## monoclinic Ni<sub>8</sub>Pt<sub>2</sub>Co in C2/m, +1% biaxial strain in the (010) plane
PBEsol results
electronic density of states near the Fermi level (within about 0.4 eV): 1.387 states/eV per atom
spin polarization near the Fermi level: -58.20 %
largest local magnetic moment (spin contribution): 1.887 Bohr magnetons
strain-induced change in total energy: 1.860 meV per atom
direction-averaged in-plane stress σ<sub>ip</sub> (positive for tension): 2.495 GPa

## V2Sn2S7Se in P3m1, at 1 GPa
v2-sregTM results
remark: doubtful: the average over energy may be far from the value at the Fermi level itself, and can even change the other way
electronic density of states near the Fermi level (within about 0.4 eV): 0.403 states/eV per atom

## tetragonal NiCoPt<sub>6</sub>Fe<sub>4</sub> in P4/mmm, at 6 GPa
PBEsol results
electronic density of states near the Fermi level (within about 0.4 eV): 1.026 states/eV per atom
spin polarization near the Fermi level: -27.68 %
largest local magnetic moment (spin contribution): 2.844 Bohr magnetons

## hexagonal Zr<sub>6</sub>GeBi<sub>2</sub> in P-6
TM results
electronic density of states near the Fermi level (within about 0.4 eV): 0.693 states/eV per atom

## tetragonal CrGeO<sub>4</sub> in P-42<sub>1</sub>m, on the lattice of MoGeO4
TPSS results
electronic density of states near the Fermi level (within about 0.4 eV): 0.217 states/eV per atom
spin polarization near the Fermi level: 98.22 %
largest local magnetic moment (spin contribution): 2.140 Bohr magnetons

## Rb3NiO2 in P42/mnm, no spin
SCAN results
electronic density of states near the Fermi level (within about 0.4 eV): 0.930 states/eV per atom

## cubic SiTe<sub>2</sub> in Pa-3, +0.8% uniaxial strain along [111]
OFR2 results
electronic density of states near the Fermi level (within about 0.4 eV): 0.579 states/eV per atom

## triclinic Bi<sub>4</sub>Rh<sub>3</sub>CoP<sub>4</sub> in P1, -2% biaxial strain in the (100) plane
PBEsol results
remark: doubtful: the average over energy may be far from the value at the Fermi level itself, and can even change the other way
electronic density of states near the Fermi level (within about 0.4 eV): 0.230 states/eV per atom

## tetragonal NiCuRh<sub>4</sub>W<sub>2</sub> in P4/nmm
PBEsol results
electronic density of states near the Fermi level (within about 0.4 eV): 0.717 states/eV per atom

## monoclinic Bi<sub>2</sub>InMgPd<sub>8</sub>Mn<sub>4</sub> in C2/m
HISS results
electronic density of states near the Fermi level (within about 0.4 eV): 0.253 states/eV per atom
spin polarization near the Fermi level: -7.83 %
largest local magnetic moment (spin contribution): 4.606 Bohr magnetons

## Re2SSeTe2 in #156
r²SCAN+SOC results
electronic density of states near the Fermi level (within about 0.4 eV): 0.770 states/eV per atom

## orthorhombic Ga<sub>3</sub>Pt<sub>5</sub> in Pbam, -1% uniaxial strain along [001]
r²SCAN+SOC results
electronic density of states near the Fermi level (within about 0.4 eV): 0.282 states/eV per atom